formula  space group  theory  volume [A^3/atom]
In4LaSr2Ba  R-3m  DFT (r2SCAN)  34.0